First-principles data

Q: What does HSE06@PBE give for a 2D form of rhombohedral bismuth selenide (R-3m) (2 layers)?
A: The electron affinity (EA) is 4.94 eV.